Calculated properties

RPBE//rev-vdW-DF2 run on cleavage of adsorbed SiBr3Cl into adsorbed SiBr3 and one Cl adatom on the Si-terminated (021) face of TiSi2 in the C49 structure (lattice constants ordered a < c < b) finished: transition-state level on the energy profile, with the gas-phase reactant as zero = 1.12 eV
rev-vdW-DF2 run on Au(111) (clean surface), ordered monolayer of the phosphonic acid C4H11O3P (R-PO(OH)2 → RPO3H* + ½ H2, R = butyl), 4.58 molecules per nm², 1 per cell (remark: without the herringbone reconstruction) finished: tail gauche bond count = 0 per cell, mean number of adsorbate–substrate bonds = 2 per molecule, average adsorbate–substrate bond length d(O–Au) = 2.27 Å
ωB97M-V/C-PCM//B3LYP-D4 with no outer waters and a literature proton hydration energy run on deprotonation of [Mg(NH2OH)(H2O)5]²⁺ in water to give [Mg(NH2OH)(OH)(H2O)4]⁺ and H⁺, ligand, in any protonation state: hydroxylamine (remark: the same calculation in ωB97M-V/SMD missed its lab check) finished: acid dissociation constant (pKa) at 25 °C = 5.2
LAK on r2SCAN geometries run on amorphous oxide with a metal composition of In:Ga:Zn = 2:1:2, In atom (neighbours O at 2.05, 2.11, 2.16 and 2.19 Å; H at 1.87 Å; nearest metal Zn at 3.07 Å; 1.87 Å from the defect) at an O vacancy holding two H (charge 0; as two H on metals; the missing O was bonded to 3 In and 1 Ga; nearest metals Ga at 1.9 Å, In at 2.3 Å, In at 2.6 Å, In at 2.6 Å and Ga at 3.3 Å) (remark: such values missed their lab check, which had only other elements; a learned potential made the glass) finished: ¹¹⁵In C_Q = 227 MHz, EFG asymmetry parameter η = 0.56
transition-state theory on PBE0-D3(BJ) run on gas-phase reaction PH2(OH) → PH + H2O (remark: not checked against measurements; the products need a change of spin) finished: lg(k∞/s⁻¹) at T = 200 °C = -16.0, lg(k∞/s⁻¹) at T = 300 °C = -10.8, lg(k∞/s⁻¹) at T = 400 °C = -7.2
RPBE//r2SCAN+rVV10 run on clean stepped Si(001)-2×1 with rebonded SB steps, reaction H2O(g) → OH* + H* (dissociative adsorption) at two neighbouring rebonded atoms at a step's foot (bare Si and bare Si), 4.73 nm² cell (remark: r2SCAN+rVV10 missed its lab check on barriers; a structure isn't fully relaxed; its electronic state is in doubt; the steps were kept buckled, though a level form with spins is lower in some methods) finished: energy barrier of the reverse step = 1.92 eV
r2SCAN + Boltzmann transport with a constant mean free path run on cubic MgAg2Cd (space group Fm-3m), r2SCAN structure (remark: this method missed its lab check) finished: ordinary RH at 295 K (low-field limit, negative if electron-like) = 0.598 ×10⁻¹⁰ m³/C
r2SCAN on r2SCAN+rVV10 geometries run on adsorbate-free Rh (111) facet, C atom (bonded to 3 C and Ru; C-C 1.45 to 1.51 Å, C-Ru 2.29 Å) of intact adsorbed Ru(EtCp)2, coverage 1.01 per nm² (remark: partly dissociated, with a bond stretched by over 18%) finished: Bader effective charge of carbon in the ground state = -0.09 e, net Bader charge of the core-ionized carbon atom, core-hole charge included = -1.08 e, core-hole-induced increase in the adsorbate's Bader electron count (overestimates CT) = 0.85
DFT-r2SCAN run on S on the Ru site at the Σ3 (111)[1-10] symmetric tilt grain boundary of CsCl-type RuAl, 1.62 solute atoms per nm² (remark: not checked against measurements) finished: minimum E_seg with respect to an equivalent bulk RuAl site (negative if bound) = -1.33 eV
transition-state theory on RPBE//r2SCAN+rVV10 run on low-quartz SiO2 (0001) surface covered with geminal silanols at 9.7 OH groups per nm², etch step (*O)2SiF2 + H2O(g) + H2O(g) → (*O)SiF2(OH) + *OH + H2O(g) (H2O breaking the Si-O back bond, with a second H2O as the proton's relay), 1.44 nm² cell (remark: r2SCAN+rVV10 missed its lab check on barriers) finished: log10 of the rate constant in s⁻¹ for reaction from the adsorbed state at 25 °C = -22.4, log10 of the rate constant in s⁻¹ for reaction from the adsorbed state at 250 °C = -8.7, log10 of the rate constant in s⁻¹ for reaction from the adsorbed state at 600 °C = -1.5
r2SCAN with half a core hole run on underdense amorphous InGaZnO4 of density 4.75 g/cm³, O atom (of a hydroxyl; neighbours In at 2.06 Å (which has 4 O), In at 2.30 Å (5 O); H at 0.968 Å; 0.97 Å from the defect) at interstitial H (charge +1; as a hydroxyl; nearest metals In at 2.6 Å, In at 2.6 Å, Zn at 3.7 Å, Zn at 3.7 Å and Zn at 3.8 Å), 1 eV broadening, energy scale calibrated to ZnO's measured peak (remark: such values missed their lab check; a learned potential made the glass) finished: O K-edge absorption threshold (taken at a cross-section of 0.25 Mb) = 532.46 eV, absorption-weighted mean photon energy ⟨E⟩ at the O K edge from 528 to 548 eV = 539.99 eV, O K-edge NEXAFS peak position (1st of 5) = 536.4 eV, absorption peak position E_peak at the O K edge (peak 2 of 5) = 538.2 eV, O K-edge absorption peak energy (3rd of 5 peaks) = 540.3 eV, O K-edge XAS peak position (4th of 5 peaks) = 543.3 eV
DFT-r2SCAN run on an interstitial O2 molecule in amorphous In-Ga-Zn oxide (In:Ga:Zn = 4:1:1), at a site beside a void where it rests at charge 0 as a triplet O2 molecule, with O bonded to no metal, and O bonded to no metal (remark: a learned potential made the glass; not checked against measurements, and a related check on crystals missed; one site in one model) finished: Ec − ε(0/-1) = 0.33 eV
HSE06 + Boltzmann transport with a constant relaxation time run on hexagonal LuRh3B2 (space group P6/mmm), r2SCAN structure (remark: the same calculation in r2SCAN missed its lab check on Hall coefficients for a constant mean free path; may not be converged; so anisotropic that a polycrystal's value can lie far from the mean) finished: ordinary RH (B ∥ a, B → 0, 295 K) = 3.05 ×10⁻¹⁰ m³/C, ordinary Hall resistivity per unit field ρH/B at 295 K for weak B along c (negative for electron-like conduction) = 6.01 ×10⁻¹⁰ m³/C, orientationally averaged weak-field ordinary Hall coefficient at 295 K = 4.04 ×10⁻¹⁰ m³/C
DFT-r2SCAN run on tetragonal (P42/nmc) Hf0.5Zr0.5O2 with Gd on 12.5% of the cation sites, Ti on 6.25% of the cation sites and compensating vacancies on 3.12% of the O sites, stress-free, one quasi-random Hf13Zr13Gd4Ti2O62 cell (remark: not checked against measurements; the tetragonal cell is distorted, and is tetragonal only on average) finished: one third of the trace of the optical dielectric tensor = 4.80
LAK on r2SCAN geometries run on amorphous oxide with a metal composition of In:Ga:Zn = 3:1:2, O atom (neighbours Ga at 1.89 Å (which has 4 O), Ga at 1.90 Å (3 O), Zn at 2.05 Å (4 O), Zn at 2.37 Å (4 O); 2.36 Å from the defect) at an O vacancy (charge 0; the missing O was bonded to 1 In, 1 Ga and 2 Zn; nearest metals Ga at 1.7 Å, In at 1.9 Å, Zn at 2.4 Å, Zn at 2.9 Å and Zn at 2.9 Å) (remark: such values missed their lab check; a learned potential made the glass; includes a lasting rearrangement of the glass) finished: ¹⁷O quadrupole coupling constant (C_Q) = 3.49 MHz, EFG asymmetry parameter η = 0.37
optB88-vdW on rev-vdW-DF2 geometries run on Cu(100) (clean surface), ordered monolayer of the thiol C11H24S (R-SH → RS* + ½ H2, R = undecyl), 3.94 molecules per nm², 1 per cell (remark: not checked against measurements; noisy by about 0.05 eV) finished: WF of the uncoated surface = 4.84 eV
LAK on r2SCAN geometries run on In-Ga-O in the amorphous phase (In:Ga at. ratio 1:1), In atom (neighbours O at 2.08, 2.10, 2.20, 2.21, 2.24 and 2.35 Å; nearest metal In at 3.15 Å; 4.95 Å from the defect) at an O vacancy (charge +1; the missing O was bonded to 3 Ga; nearest metals Ga at 1.9 Å, Ga at 2.2 Å, Ga at 2.2 Å, Ga at 3.3 Å and In at 3.3 Å) (remark: a learned potential made the glass; it may ionize in a larger cell; this form is never the stable one in HSE06) finished: s-channel spin population in the atom's projector augmented-wave sphere = 0.004 electrons, p contribution to the atom's net spin in its projector augmented-wave (PAW) sphere = 0.003 electrons, d-projected spin population within the atomic PAW sphere = 0.001 electrons
DFT-r2SCAN run on substitutional hydrogen on an oxygen site, H_O, in amorphous indium gallium zinc oxide (In:Ga:Zn = 5:1:3), charge -1, with H bonded to Zn at 1.65 Å, Zn at 1.65 Å, and 2.65 Å from the nearest O (remark: a learned potential made the glass; this method's wavenumbers just missed their lab check) finished: highest-frequency H vibrational mode (harmonic) = 1730 cm⁻¹, H Bader charge = -0.45 e
r2SCAN on HSE06 geometries run on gallium nitride, interstitial fluorine complexed with interstitial fluorine, charge -1, spin 1/2, about Cs symmetry, nucleus: Ga with 4 N at 1.92 to 1.95 Å, 4.02 Å from the atom with the most spin, mean of 2 alike finished: ⁶⁹Ga quadrupole coupling constant = -4.58 MHz, spin density integrated over the atom's Voronoi cell = 0.001 electrons
r2SCAN+rVV10 run on (11-20) 180° domain wall in wurtzite ZnO, the armchair inversion boundary (remark: not checked against measurements; small changes of the gap are unreliable) finished: calculated E_gap (of a single domain, on the supercell's k-mesh) = 1.21 eV, calculated E_gap (with the walls, on the supercell's k-mesh) = 1.21 eV, valence band maximum relative to that of a single domain = 0.03 eV, CBM relative to the single-domain CBM = 0.03 eV
r2SCAN+rVV10 run on monoclinic HfO2, space group P21/c, with Sc on 12.5% and Nb on 12.5% of cation sites, stress-free, one quasi-random Hf24Sc4Nb4O64 cell finished: mean BEC of Sc = 3.96 e, mean BEC of Hf = 5.20 e, mean BEC of Nb = 6.18 e, mean BEC of O = -2.59 e
r2SCAN ΔSCF on HSE06 geometries run on Si3N4 on polar-face GaN, N atom (bonded to 2 Si at 1.77 to 1.80 Å and 1 Ga at 1.99 Å; 2.7 Å from the defect's centre; 1.3 Å into the amorphous Si3N4 from the interface at the Ga face (0001) of GaN) at an N vacancy (charge +1; 1.5 Å into the amorphous Si3N4 from the interface at the Ga face (0001) of GaN) in a stack (remark: atoms' shifts narrowly missed their lab check; one small model of the interface; a bond of the stack has broken; includes this model's interface dipole) finished: N 1s core-level shift (CLS) from the mean binding energy inside the GaN in the absence of the defect = 0.14 eV
CCSD(T)//ωB97X-D3(BJ) run on the gas-phase dissociation SiCpMe → SiCp + CH3 (remark: not checked against measurements) finished: bond dissociation energy (BDE) at 0 K = 2.95 eV
transition-state theory on rev-vdW-DF2//r2SCAN+rVV10 run on bare (0001) face of ruthenium, methoxo(methyl)bis(methylcyclopentadienyl)hafnium adsorbed on a full inhibitor layer of acetylacetone (enol) (bound by Hacac → C5H7O2* + ½ H2; 2.5 per nm²), 1.57 nm² cell (remark: not checked against measurements; with estimated vibrations) finished: molecular desorption activation energy from the local Arrhenius slope at 250 °C = 0.75 eV, log10 of the rate coefficient for molecular desorption in s⁻¹ at 150 °C = 9.8, log10 of the rate coefficient for molecular desorption in s⁻¹ at 250 °C = 11.5, log10 of the rate coefficient for molecular desorption in s⁻¹ at 350 °C = 12.7